Al₃Li (space group Pm3̄m), interstitial Li; RPBE + dilute-defect thermodynamics (remark: not checked against measurements; a host atom left its site as it relaxed; defects are too plentiful for the dilute model); low-T effective defect formation energy, E_f^eff, for the on-stoichiometry crystal: 2.00 eV
aminated m-HfO₂(001) (3.8 bridging NH₂/nm², 3.8 bridging OH/nm²), etch step *Hf + *NH2 + HCl(g) + H2O(g) → *Hf-Cl + H2O(g) + NH3(g) (HCl turning NH2 into NH3, with H2O as the proton's relay), 1.06 nm² surface cell; r2SCAN+rVV10 (remark: the surface is metastable, as it has a lower form); N-Hf interatomic distance at the saddle point, longer of two bonds the reaction breaks: 2.38 Å; lower bound on the imaginary frequency of the transition state: 56 cm-1
S substituting for Co at the coincidence interface of B20 CoSi(001) with Ru(0001), Γ = 1/0.96 atoms/nm², 5:15 interface supercell, twisted by 11.6°, Ru lattice strained 2.5% and -1.4%; DFT-r2SCAN (remark: this method missed its lab check; an idealized interface, with no sites tried inside the Ru; the host has moments that may be an artifact; the interface was relaxed in a higher electronic state; the conductor would break within itself first); effect of solute on work of separation, per solute atom, Rice-Wang (positive = cohesion-enhancing, negative = embrittling), Ru-side fracture surface carrying the solute: -3.29 eV; change in work of separation per unit area (solute on the Ru fracture surface): -0.55 J m⁻²
SiHBr₂ on Si-terminated Mo₃Si(110); rev-vdW-DF2 (remark: this method missed its lab check); formation energy E_f with respect to gaseous HBr, SiH₄ and H₂: -3.02 eV
amorphous SiO2 with 4.1 OH per nm², reaction O-H* + SiH(NMe2)3 → O-SiH(NMe2)2* + HNMe2 (SiH(NMe2)3 = tris(dimethylamino)silane), 1.45 nm² cell; rev-vdW-DF2//r2SCAN+rVV10 (remark: r2SCAN+rVV10 missed its lab check on barriers; one patch of a glass that a learned potential made; the slab has a lower form); activation barrier from the adsorbed state: 0.65 eV; TS energy relative to separated reactants: -0.55 eV
Si(CH₃)(OH)₂–OSi(OH)₃ + F⁻(aq) (Si–O cleavage, low-k OSG cluster model), plus 3 explicit H2O, etchant conc. 1 M, proceeding associatively; ωB97M-V/SMD//B3LYP-D4 (remark: this method missed its lab check; the change with temperature is unreliable); effective activation Gibbs energy at 80 °C (maximum rise above the lowest preceding minimum, reactants included): 72.6 kJ/mol; decadic logarithm of the Eyring–Polanyi rate per bond in s⁻¹ at 80 °C with etchant at 1 mol dm⁻³: 2.1
gas-phase dissociation InMe(OH2)⁺ → InMe⁺ + H2O; ωB97M-V//ωB97X-D3(BJ) (remark: not checked against measurements); dissociation energy D_0: 0.84 eV
elementary step CH₂C* + * → CHC* + H* on Co(0001); optB88-vdW//rev-vdW-DF2 (remark: the same calculation in rev-vdW-DF2 missed its lab check); activation barrier relative to the adsorbed reactant: 0.79 eV
amorphous Al₂O₃ sandwiched between Mo(110) electrodes with 6.2 additional O atoms/nm², Al atom (bonded to 6 O at 1.87 to 2.09 Å; bonded to the added O; 3.3 Å into the amorphous Al2O3 from the electrode's outer plane) at interstitial O (3.5 Å into the amorphous Al2O3 from the electrode's outer plane) in a stack; LAK ΔSCF on r2SCAN geometries (remark: atoms' shifts narrowly missed their lab check; one small model of the interface; the stack has a lower, rebuilt form; includes a wider rearrangement of the stack; the oxide's binding energies are probably too high); Al 2p core-electron binding energy (CEBE) from the Fermi level, with one-line calibration to experiment: 75.24 eV
Sn at the Σ3 (112) coherent twin (symmetric tilt about [11̄0]) in bcc Mo, Mo-site substitution, solute areal density 1.37 nm⁻²; r2SCAN + Landauer transport (remark: this method missed its lab check on pure metals' clean boundaries; may not be converged); impurity-induced excess boundary resistance (resistance × area): 0.179 fΩ m²; resistance-area product: 0.839 fΩ m²; ⟨R⟩, average electron reflection probability: 50.2 %; conductance per area from the Landauer formula: 0.5979 ×10¹⁵ S/m²
CaCu₂Sn₂ (space group C2/m), r2SCAN-relaxed structure, b < c < a; PBEsol + Boltzmann transport with a constant mean free path (remark: the same calculation in r2SCAN missed its lab check); directional mean of the ordinary Hall coefficient for ω_cτ ≪ 1 at 295 K (R_H < 0 for electrons): 2.27 ×10⁻¹⁰ m³/C
baddeleyite (ZrO₂), Nb at the Zr position next to H in an interstitial position, charge 0, C1 symmetry, local vibrational mode: the 2nd highest of 3; DFT-r2SCAN; change in harmonic wavenumber upon deuteration at the defect's H site: -330.7 cm-1; harmonic H/D frequency ratio with the defect's H replaced by D: 1.374
Al₂Lu (space group Fd3̄m), interstitial Al, two Al atoms sharing one Al site, pair axis roughly ∥ ⟨10-1⟩; r2SCAN + dilute-defect thermodynamics (remark: not checked against measurements); Arrhenius formation energy at 300 °C at exact stoichiometry: 4.28 eV; Arrhenius formation energy at 300 °C in Al-rich material (0.2 at.% excess Al): 3.71 eV; Arrhenius formation energy at 300 °C in Lu-rich material (0.2 at.% excess Lu): 4.85 eV
Al-doped monoclinic Hf₀.₅Zr₀.₅O₂ (P21/c) with Al on 6.25% of cation sites and charge-compensating vacancies on 1.56% of O sites, on a (001) polar-phase template at -2% epitaxial strain, in its own energetically favored orientation, one Hf₁₅Zr₁₅Al₂O₆₃ quasirandom configuration; DFT-r2SCAN (remark: not checked against measurements); shortest axis of the pseudocubic unit cell: 4.929 Å; pseudocubic lattice parameter b_pc, with a_pc ≤ b_pc ≤ c_pc: 5.155 Å; longest pseudocubic lattice constant: 5.366 Å
first transition state in the aqueous cleavage of the Sn-O bond of Sn(OH)3-OZn(OH)(H2O)2 (a cluster model of an oxide of In, Ga, Zn or Sn, such as IGZO or ITO) by HF2⁻, 3 further explicit waters, etchant at 1 mol/L, a path on which the metal first binds the new group; at this point: Sn-F forms; ωB97M-V/SMD//B3LYP-D4; WBI of the Sn–O bond to the leaving group: 0.45; IAO-derived charge of the tin center: 1.94 e; IAO atomic charge on the departing O atom: -1.01 e; forming-bond Sn–F Wiberg index: 0.08
gas-phase reaction TaHCl4 → TaCl3 + HCl; CCSD(T)//PBE0-D3(BJ) (remark: not checked against measurements); H_TS − H_reactants at 298 K, single step: 236.8 kJ/mol
Σ39 (752)[-111] symmetric tilt grain boundary in CsCl-type NiAl; DFT-r2SCAN (remark: not checked against measurements; the cut leaves faces that lie above the crystal's plain ones); work of separation (W_sep): 2.97 J m⁻²
bimolecular oxidative-addition reaction between Rh(CH₂CHCH₂)(CO)₂(g) and HCl(g) producing RhH(CH₂CHCH₂)Cl(CO)₂(g); PBE0-D3(BJ)//ωB97X-D3(BJ) (remark: the same calculation in ωB97M-V missed its lab check on transition metals' reaction enthalpies; the path may end in a higher isomer of the product); enthalpy of reaction at 298 K: -18.9 kJ/mol
amorphous In-Ga-O with In:Ga = 2:1, O atom (bonded to 1 In and 2 Ga at 1.83 to 2.19 Å), no defects, quench #1; r2SCAN with semicore states (remark: such values missed their lab check; a learned potential made the glass); C_Q (e²qQ/h) of ¹⁷O: 6.69 MHz
Al(acac) adsorbed on Ir(111), acac: acetylacetonate; RPBE//rev-vdW-DF2 (remark: the same calculation in rev-vdW-DF2 missed its lab check); formation energy relative to Al(s), CH₄(g), H₂O(g) and H₂(g): 3.30 eV
low-density amorphous InGaZnO₄ (5.24 g/cm³), Ga atom (neighbours O at 1.82, 1.83 and 1.83 Å; nearest metal Zn at 2.77 Å; 1.51 Å from the defect) with the most spin in its sphere at an O vacancy (charge +1; the missing O was bonded to 1 Ga and 2 Zn; nearest metals Ga at 1.5 Å, Zn at 1.8 Å, Zn at 2.1 Å, Zn at 3.4 Å and Ga at 3.6 Å); HSE06 on r2SCAN geometries (remark: a learned potential made the glass; this form is never the stable one in HSE06); integrated s spin density within the atom's PAW sphere: 0.055 electrons; p-electron spin moment of the atom within its PAW sphere: 0.081 electrons; atomic d spin population ρ_d within the PAW radius: 0.016 electrons
reaction Rh(chd)* → Rh(cyclo[CH2CHCHCHCHCH])* + H* on Rh(211), chd: 1,3-cyclohexadiene; harmonic transition-state theory on RPBE//rev-vdW-DF2; log10 of the forward rate coefficient in s⁻¹ at 200 °C: 9.6; log10 of the forward rate coefficient in s⁻¹ at 300 °C: 10.2; log10 of the forward rate coefficient in s⁻¹ at 400 °C: 10.6; log10 of the reverse rate coefficient in s⁻¹ per surface site at 300 °C, for unit coverages of the reacting species: 6.8
fluorinated monoclinic HfO₂(1̄11) surface at a F coverage of 18.3 nm⁻², reaction Hf* + 4 F* + 3 Hhfac(g) → Hf vacancy + HfF(hfac)3(g) + 3 HF(g) at a top Hf atom (originally bonded to already come out onto the surface, 6.3 Å from its site, and has 6 F), 1.31 nm² supercell with the surface rebuilt; RPBE//r2SCAN+rVV10 (remark: r2SCAN+rVV10 missed its lab check on which materials etch; the surface has many rebuilt forms, and lower ones may exist; the surface is metastable, as it has a lower form); overall reaction energy per atom removed: 1.86 eV
H_i defect in amorphous In-Ga-Zn oxide, cation ratio In:Ga:Zn = 2:1:1, charge +1, H bonded to an O whose In neighbours lie at 2.22, 2.30, 2.45 Å, next O at 1.8 Å from the H; DFT-r2SCAN (remark: a learned potential made the glass; this method's wavenumbers just missed their lab check); harmonic O–H bond-stretching wavenumber: 3325 cm-1; d(O–H): 0.986 Å; Q_B(H): 0.60 e
bare ZrN(100); r2SCAN ΔSCF on r2SCAN+rVV10 geometries (remark: its lab check passed, but had no case like this; its calibration, in a metal, may not carry over); binding energy of zirconium 3d5/2 core electrons in the bulk interior, relative to the Fermi energy and calibrated to one measured line: 179.74 eV
BuNH2 adsorbed on TiN(111), with a full layer of O in the places of the next N, undissociated, 1.08 molecules/nm²; vdW-DF2 (remark: not checked against measurements; an idealized termination; a bond of the surface opens); adsorption energy E_ads (negative = exothermic): -1.58 eV
aqueous conversion of [Sr(NH3)(H2O)8]²⁺ (tricapped trigonal prismatic, singlet) to [Sr(NH3)(H2O)7]²⁺ (square antiprismatic, singlet), liquid water as the balancing species; PBE0-D3(BJ)/SMD//B3LYP-D4 with no outer waters (remark: not checked against measurements); change in standard Gibbs free energy at 25 °C: -10.9 kJ/mol
AlH₃Cl adsorbate on the Al/Sc-terminated Al₃Sc(111) facet; r2SCAN+rVV10//rev-vdW-DF2 (remark: the same calculation in rev-vdW-DF2 missed its lab check; some starts fell apart, so it may be short-lived); formation energy E_f with respect to solid aluminum and gaseous HCl and H₂: -1.92 eV
2-atom Ir cluster on the Ag(111) surface, minimum-energy configuration found, non-reacted with the surface; DFT-PBEsol (remark: the same calculation in r2SCAN+rVV10 missed its lab check); energy gain per atom on clustering of isolated adatoms (positive if clustering is favourable): 1.09 eV; energy cost of splitting off one atom as an isolated adatom: 2.19 eV; formation energy per atom with respect to bulk metal: 3.42 eV; average binding energy per atom of the supported cluster, free-atom reference (positive = bound): 4.96 eV
calcium-doped wurtzite ZnO (50% of cation sites), zero pressure, single Zn₂₄Ca₂₄O₄₈ SQS realization, lowest switching path found with all atoms free to move independently, 48 f.u.; HSE06 on r2SCAN+rVV10 geometries; calculated electronic band gap (at the transition state): 3.47 eV
aqueous conversion of [Mg(NH2OH)(OH)(H2O)4]⁺ (octahedral, singlet, ligand bound by 1 amine N, protonated at O on N) to [Mg(NH2OH)(OH)(H2O)3]⁺ (trigonal bipyramidal, singlet, ligand bound by 1 O on N, protonated at amine N), balanced by liquid water; ligand, in any protonation state: hydroxylamine; ωB97M-V/SMD//B3LYP-D4 with no outer waters (remark: not checked against measurements); change in standard Gibbs free energy at 25 °C: 20.0 kJ/mol
GaN (wurtzite), Zn content 8.33% and Zr content 8.33% of cation sites, (0001) layer biaxially strained by 0%, one quasi-random Ga₄₀Zn₄Zr₄N₄₈ structure, one polar domain; r2SCAN+rVV10; clamped-ion piezoelectric stress constant e33: -0.92 C m⁻²; e33 (internal-strain contribution): 2.12 C m⁻²; elastic stiffness coefficient C33, clamped-ion contribution: 427 GPa